Simulation summary

[MACE-MPA-0 (machine-learned potential)] Na2K2OICl (I4mm, No. 107): E_mix (ref. K2Na2OI2 and K2Na2OCl2, both I4/mmm) = 7.810 meV per atom